{"formula": "monoclinic SnInY₂", "sg": "P2₁/m", "xc": "DFT-r2SCAN", "average partial charge on yttrium by Bader partitioning [e]": 1.55, "average partial charge on indium by Bader partitioning [e]": -1.42, "average partial charge on tin by Bader partitioning [e]": -1.69}
{"formula": "cubic RhLaBa₂O₆", "sg": "Fm3̄m", "xc": "DFT-r2SCAN", "average partial charge on barium by Bader partitioning [e]": 1.59, "average partial charge on lanthanum by Bader partitioning [e]": 2.04, "average partial charge on rhodium by Bader partitioning [e]": 1.86, "average partial charge on oxygen by Bader partitioning [e]": -1.18}
{"formula": "triclinic C₁₇H₁₂N₂O₄", "sg": "P1̄", "xc": "r2SCAN+rVV10", "average partial charge on carbon by Bader partitioning [e]": 0.20, "average partial charge on hydrogen by Bader partitioning [e]": 0.08, "average partial charge on oxygen by Bader partitioning [e]": -0.84, "average partial charge on nitrogen by Bader partitioning [e]": -0.46}
{"formula": "monoclinic ZnCo₂Sc₂", "sg": "C2/c", "xc": "DFT-r2SCAN", "average partial charge on scandium by Bader partitioning [e]": 1.48, "average partial charge on cobalt by Bader partitioning [e]": -1.19, "average partial charge on zinc by Bader partitioning [e]": -0.57}
{"formula": "monoclinic BaPO₃F", "sg": "P2₁/c", "xc": "DFT-r2SCAN", "average partial charge on barium by Bader partitioning [e]": 1.72, "average partial charge on phosphorus by Bader partitioning [e]": 3.86, "average partial charge on oxygen by Bader partitioning [e]": -1.57, "average partial charge on fluorine by Bader partitioning [e]": -0.86}
{"formula": "CrSeS", "sg": "R3m", "xc": "r2SCAN+rVV10", "average partial charge on chromium by Bader partitioning [e]": 1.29, "average partial charge on selenium by Bader partitioning [e]": -0.54, "average partial charge on sulfur by Bader partitioning [e]": -0.75}
{"formula": "orthorhombic NiGeTe", "sg": "Pmn2₁", "xc": "DFT-r2SCAN", "average partial charge on nickel by Bader partitioning [e]": -0.13, "average partial charge on germanium by Bader partitioning [e]": 0.26, "average partial charge on tellurium by Bader partitioning [e]": -0.13}
{"formula": "tetragonal CrPbCs₂Br₆", "sg": "I4/mmm", "xc": "r2SCAN+U+rVV10", "average partial charge on cesium by Bader partitioning [e]": 0.87, "average partial charge on lead by Bader partitioning [e]": 1.20, "average partial charge on chromium by Bader partitioning [e]": 1.30, "average partial charge on bromine by Bader partitioning [e]": -0.71}
{"formula": "C20H18", "sg": "C2", "xc": "r2SCAN+rVV10", "average partial charge on carbon by Bader partitioning [e]": -0.03, "average partial charge on hydrogen by Bader partitioning [e]": 0.03}
{"formula": "triclinic CrBiGeO₅", "sg": "P1̄", "xc": "r2SCAN+U", "average partial charge on bismuth by Bader partitioning [e]": 2.00, "average partial charge on chromium by Bader partitioning [e]": 1.92, "average partial charge on germanium by Bader partitioning [e]": 2.44, "average partial charge on oxygen by Bader partitioning [e]": -1.27}
{"formula": "orthorhombic Al₂Cu₅Si", "sg": "Pbam", "xc": "DFT-r2SCAN", "average partial charge on copper by Bader partitioning [e]": -0.54, "average partial charge on aluminum by Bader partitioning [e]": 1.70, "average partial charge on silicon by Bader partitioning [e]": -0.73}
{"formula": "monoclinic CaXe₄F₂₀As₂", "sg": "P2₁", "xc": "r2SCAN+rVV10", "average partial charge on calcium by Bader partitioning [e]": 1.73, "average partial charge on arsenic by Bader partitioning [e]": 3.26, "average partial charge on xenon by Bader partitioning [e]": 1.29, "average partial charge on fluorine by Bader partitioning [e]": -0.67}
{"formula": "orthorhombic SnIrMg", "sg": "Pnma", "xc": "DFT-r2SCAN", "average partial charge on magnesium by Bader partitioning [e]": 1.59, "average partial charge on iridium by Bader partitioning [e]": -1.85, "average partial charge on tin by Bader partitioning [e]": 0.26}
{"formula": "tetragonal InCu₂Sr₅", "sg": "I4/mcm", "xc": "DFT-r2SCAN", "average partial charge on strontium by Bader partitioning [e]": 1.16, "average partial charge on copper by Bader partitioning [e]": -1.55, "average partial charge on indium by Bader partitioning [e]": -2.72}
{"formula": "tetragonal C₃₂H₃₂ClN₄O₄Ru₂", "sg": "I4̄", "xc": "r2SCAN+rVV10", "average partial charge on nitrogen by Bader partitioning [e]": -1.28, "average partial charge on hydrogen by Bader partitioning [e]": 0.09, "average partial charge on ruthenium by Bader partitioning [e]": 1.31, "average partial charge on carbon by Bader partitioning [e]": 0.15, "average partial charge on oxygen by Bader partitioning [e]": -1.16, "average partial charge on chlorine by Bader partitioning [e]": -0.65}
{"formula": "Li3Sn2", "sg": "P21/m", "xc": "DFT-r2SCAN", "average partial charge on lithium by Bader partitioning [e]": 0.86, "average partial charge on tin by Bader partitioning [e]": -1.29}
{"formula": "orthorhombic Ga₂Zr", "sg": "Imma", "xc": "DFT-r2SCAN", "average partial charge on zirconium by Bader partitioning [e]": 1.30, "average partial charge on gallium by Bader partitioning [e]": -0.65}
{"formula": "hexagonal Pt₃Ti₅O", "sg": "P6₃/mcm", "xc": "DFT-r2SCAN", "average partial charge on titanium by Bader partitioning [e]": 1.51, "average partial charge on platinum by Bader partitioning [e]": -2.04, "average partial charge on oxygen by Bader partitioning [e]": -1.39}
{"formula": "orthorhombic AgSr₃", "sg": "Pnma", "xc": "DFT-r2SCAN", "average partial charge on strontium by Bader partitioning [e]": 0.84, "average partial charge on silver by Bader partitioning [e]": -2.52}
{"formula": "rhombohedral Cr₈MgCu₃Se₁₆", "sg": "R3m", "xc": "DFT-r2SCAN", "average partial charge on copper by Bader partitioning [e]": 0.50, "average partial charge on magnesium by Bader partitioning [e]": 1.64, "average partial charge on chromium by Bader partitioning [e]": 1.25, "average partial charge on selenium by Bader partitioning [e]": -0.82}
{"formula": "monoclinic PuNpTl₂S₄", "sg": "P2/m", "xc": "r2SCAN+rVV10", "average partial charge on thallium by Bader partitioning [e]": 0.59, "average partial charge on neptunium by Bader partitioning [e]": 1.88, "average partial charge on plutonium by Bader partitioning [e]": 1.79, "average partial charge on sulfur by Bader partitioning [e]": -1.21}
{"formula": "Y2SbP", "sg": "R-3m", "xc": "r2SCAN+rVV10", "average partial charge on yttrium by Bader partitioning [e]": 1.79, "average partial charge on antimony by Bader partitioning [e]": -1.66, "average partial charge on phosphorus by Bader partitioning [e]": -1.91}
{"formula": "SrZnAl3", "sg": "I-4m2", "xc": "DFT-r2SCAN", "average partial charge on strontium by Bader partitioning [e]": 1.32, "average partial charge on zinc by Bader partitioning [e]": -0.74, "average partial charge on aluminum by Bader partitioning [e]": -0.19}
{"formula": "monoclinic OsHgO₄", "sg": "C2/c", "xc": "r2SCAN+rVV10", "average partial charge on mercury by Bader partitioning [e]": 0.34, "average partial charge on osmium by Bader partitioning [e]": 2.75, "average partial charge on oxygen by Bader partitioning [e]": -0.77}
{"formula": "CsPb2ScBr8", "sg": "P-1", "xc": "r2SCAN+rVV10", "average partial charge on cesium by Bader partitioning [e]": 0.87, "average partial charge on lead by Bader partitioning [e]": 1.20, "average partial charge on scandium by Bader partitioning [e]": 1.92, "average partial charge on bromine by Bader partitioning [e]": -0.65}
{"formula": "tetragonal Zr₂ScSb₂", "sg": "P4/mbm", "xc": "DFT-r2SCAN", "average partial charge on scandium by Bader partitioning [e]": 1.31, "average partial charge on zirconium by Bader partitioning [e]": 1.08, "average partial charge on antimony by Bader partitioning [e]": -1.73}
{"formula": "VMoP", "sg": "Pnma", "xc": "DFT-r2SCAN", "average partial charge on vanadium by Bader partitioning [e]": 0.89, "average partial charge on molybdenum by Bader partitioning [e]": 0.53, "average partial charge on phosphorus by Bader partitioning [e]": -1.42}
{"formula": "rhombohedral Ga₂ZnPtSc₄", "sg": "R3̄m", "xc": "DFT-r2SCAN", "average partial charge on scandium by Bader partitioning [e]": 1.50, "average partial charge on platinum by Bader partitioning [e]": -2.23, "average partial charge on zinc by Bader partitioning [e]": -1.07, "average partial charge on gallium by Bader partitioning [e]": -1.36}
{"formula": "orthorhombic SnCs₂Sb₂", "sg": "Ibam", "xc": "r2SCAN+rVV10", "average partial charge on cesium by Bader partitioning [e]": 0.74, "average partial charge on tin by Bader partitioning [e]": 0.29, "average partial charge on antimony by Bader partitioning [e]": -0.88}
{"formula": "monoclinic Ti₂ThO₆", "sg": "C2/c", "xc": "DFT-r2SCAN", "average partial charge on thorium by Bader partitioning [e]": 2.89, "average partial charge on titanium by Bader partitioning [e]": 2.33, "average partial charge on oxygen by Bader partitioning [e]": -1.26}
{"formula": "orthorhombic GdLiO₂", "sg": "Pnma", "xc": "DFT-r2SCAN", "average partial charge on lithium by Bader partitioning [e]": 0.88, "average partial charge on gadolinium by Bader partitioning [e]": 2.10, "average partial charge on oxygen by Bader partitioning [e]": -1.49}
{"formula": "tetragonal Sn₄Pt₃RhCa₂", "sg": "P4̄m2", "xc": "DFT-r2SCAN", "average partial charge on calcium by Bader partitioning [e]": 1.47, "average partial charge on rhodium by Bader partitioning [e]": -0.66, "average partial charge on platinum by Bader partitioning [e]": -1.39, "average partial charge on tin by Bader partitioning [e]": 0.48}